formula & symmetry & case & functional & remark & result \\
\hline
B$_{4}$N$_{3}$P(010) slab & No. 8 & 6.8 Å thick & HSE06@PBE & - & calculated band gap 3.2 eV \\
ordered Zn$_{0.5}$Cd$_{0.5}$Se$_{0.5}$S$_{0.25}$Te$_{0.25}$ & No. 25 & - & WC & doubtful: it includes the strain energy of another functional's geometry & energy of mixing from Cd4Se2STe and Zn4Se2STe in the Pmm2 structure 13.27 meV/atom \\
AgSeSnTe & No. 160 & - & PBE & - & density of states within about 0.2 eV of the Fermi level 0.303 states/eV per atom; mean Fermi velocity 7.846 10⁵ m/s \\
Mo$_{3}$S$_{8}$Ta & No. 187 & - & PBE+D3(BJ) & - & density of states within about 0.4 eV of the Fermi level 0.174 states/eV per atom \\